First-principles data

NbCu<sub>2</sub>Zn<sub>3</sub> (space group P4/mmm), Cd<sub>Zn</sub> (14-fold site), site fraction 1/12 / r2SCAN / substitution energy E<sub>sub</sub>: 0.52 eV
Sc<sub>4</sub>NS (space group C2/m), P<sub>S</sub>, site fraction 1/6 / r2SCAN / substitution energy E<sub>sub</sub>: 1.01 eV
CuHg2BS4 (space group I-4), Ag substituting for Hg (site 1 of 2), 1 in 8 / r2SCAN / substitution energy E<sub>sub</sub>: 0.26 eV
orthorhombic Cd<sub>2</sub>SnO<sub>4</sub>, Co<sub>Sn</sub>, site fraction 1/4 / GAM (remark: doubtful: it includes the strain energy of another functional's geometry) / substitution energy E<sub>sub</sub>: 4.41 eV
In<sub>3</sub>SbTe<sub>6</sub> (space group P2<sub>1</sub>/m), Sn<sub>Sb</sub>, site fraction 1/4 / r2SCAN+D3(BJ) / substitution energy E<sub>sub</sub>: -0.25 eV
Ti<sub>5</sub>Se<sub>8</sub> (space group C2/m), Br<sub>Se</sub> (site 3 of 3), site fraction 1/16 / HSE06 / substitution energy E<sub>sub</sub>: 0.51 eV
In3AlP2Sb2 (space group Cmm2), As substituting for Sb, 1 in 8 / r2SCAN / substitution energy E<sub>sub</sub>: -0.55 eV
Nb3In (space group Pm-3n), Hg substituting for In, 1 in 8 / PBEsol / substitution energy E<sub>sub</sub>: 0.29 eV
NbWCo<sub>4</sub> (space group P-3m1), Ti<sub>Nb</sub>, site fraction 1/6 / HSE06 (remark: doubtful: it includes the strain energy of another functional's geometry) / substitution energy E<sub>sub</sub>: -0.31 eV
AlTaC<sub>2</sub> (space group P3m1), Si<sub>Al</sub>, site fraction 1/9 / MACE-MPA-0 (machine-learned potential) (remark: doubtful) / substitution energy E<sub>sub</sub>: 0.39 eV
PbGaBO<sub>4</sub> (space group Pnma), Si<sub>Ga</sub>, site fraction 1/4 / HSE06 (remark: doubtful: it includes the strain energy of another functional's geometry) / substitution energy E<sub>sub</sub>: -0.45 eV
Ca2NbNi3As4 (space group C222), Sc substituting for Ca, 1 in 6 / PET-OMat-S (machine-learned potential) / substitution energy E<sub>sub</sub>: 0.35 eV
chalcopyrite ZnSnAs2 (space group I-42d), Hf substituting for Sn, 1 in 8 / r2SCAN+D3(BJ) (remark: doubtful: it includes the strain energy of another functional's geometry) / substitution energy E<sub>sub</sub>: -0.53 eV
Mg<sub>2</sub>AgInTe<sub>4</sub> (space group I-42m), Ga<sub>In</sub>, site fraction 1/4 / r2SCAN+rVV10 (remark: doubtful: it includes the strain energy of another functional's geometry) / substitution energy E<sub>sub</sub>: 0.19 eV
LiInSi<sub>2</sub>O<sub>6</sub> pyroxene, Ga<sub>Si</sub>, site fraction 1/8 / HSE06 (remark: doubtful: it includes the strain energy of another functional's geometry) / substitution energy E<sub>sub</sub>: 6.11 eV
BaPd3Ga2 (space group P6/mmm), Al substituting for Ga, 1 in 12 / r2SCAN+SOC (remark: doubtful: it includes the strain energy of another functional's geometry) / substitution energy E<sub>sub</sub>: -0.10 eV